DFT results

With ωB97X-D3(BJ), we obtain for a reaction intermediate of TaI₅ + BH₃ → TaHI₄ + BH₂I (ligand exchange, gas phase) (spin multiplicity 1, containing both the breaking and the forming bonds) a r(Ta–I) of the scissile bond of 2.77 Å, a tantalum-iodine bond order from Mayer analysis for the bond that the reaction breaks of 0.73, a r(B–H) of the scissile bond of 1.27 Å, a boron-hydrogen bond order from Mayer analysis for the bond that the reaction breaks of 0.54, a r(Ta–H) for the bond made in the reaction of 1.96 Å and a Mayer bond order (MBO) of the Ta–H bond created during the reaction of 0.35.
Calculations on the gas-phase insertion pathway from TaI₅ + SiH₂ to Ta(SiH₂I)I₄ with ωB97X-D3(BJ) (remark: the bond is only partly broken in the product) yield a tantalum–iodine distance across the broken bond in the product of 2.98 Å, a Mayer bond order (MBO) of the cleaved Ta–I bond in the product of 0.51, a new Ta–Si bond length in the product of 2.56 Å, a BO_Mayer(Ta–Si) of the new bond in the product of 0.88, a new Si–I bond length in the product of 2.47 Å and a BO_Mayer(Si–I) of the new bond in the product of 0.93.